Simulation summary

DFT (PBEsol) gives orthorhombic ZnHgSeTe (#31) (uniaxial strain ε = +0.5% along [100]) a V/N of 28.0 Å3/atom. r2SCAN meta-GGA gives orthorhombic SrGeZnSb$_2$ (#36) a V/N of 27.8 Å3/atom. r2SCAN+SOC gives tetragonal InTa$_2$ (#139) a V/N of 19.1 Å3/atom. MACE-MPA-0 (machine-learned potential) gives trigonal Cr$_2$Mo$_3$HfN$_6$ (#156) a V/N of 9.9 Å3/atom. MACE-MPA-0 (machine-learned potential) gives Co3IrGe4 (C2/m) a V/N of 13.9 Å3/atom. HISS+SOC predicts that cubic NbTaCaBaO$_6$ (#216) (uniaxial strain ε = +2% along [001]) has a V/N of 13.2 Å3/atom. PET-MAD-S 1.6 (machine-learned potential) predicts that tetragonal Mg$_3$Be$_2$SSe$_4$ (#119) has a V/N of 21.7 Å3/atom. MEAM (force field) predicts that MnFe4Co15 (P4/mmm) has a V/N of 11.3 Å3/atom.